GaTaO$_{4}$ (gallium tantalum oxide) (Cmmm), spin-unpolarized by DFT-r2SCAN -> density 8.01 g/cm³, cohesive energy 6.35 eV/atom
Sb$_{3}$Te$_{2}$S$_{2}$ (C2/m) by r2SCAN+rVV10 -> spin polarisation of the current, negative for the minority spin 0.00 %, root-mean-square Fermi velocity 8.21 10⁵ m/s, lowest plasma frequency of any direction 1.51 eV, resistivity times mean free path 29.8 10⁻¹⁶ Ω m², resistivity times mean free path, along the best axis 15.8 10⁻¹⁶ Ω m², resistivity times mean free path, along the worst axis 128.1 10⁻¹⁶ Ω m²